gas-phase reaction WI5 → WI4 + I
functional: a collision-limit estimate on ωB97M-V//PBE0-D3(BJ)
remark: not checked against measurements; unsure, as CCSD(T) disagrees
upper-bound log10 k(p→∞) at 200 °C, with k in s⁻¹: 6.5
upper-bound log10 k(p→∞) at 300 °C, with k in s⁻¹: 8.1
upper-bound log10 k(p→∞) at 400 °C, with k in s⁻¹: 9.3

underdense amorphous InGaZnO4 of density 5.53 g/cm³, O atom (bonded to 2 In and 1 Ga; to 3 In and 1 Ga without the defect; 3.69 Å from the defect) at an O vacancy (charge 0; the missing O was bonded to 2 In and 1 Zn; nearest metals In at 1.6 Å, In at 1.9 Å, Zn at 3.4 Å, Zn at 3.4 Å and Zn at 3.5 Å)
functional: r2SCAN meta-GGA
remark: such values missed their lab check; a learned potential made the glass
nuclear quadrupole coupling constant C_Q of ¹⁷O: 4.16 MHz
quadrupolar asymmetry: 0.74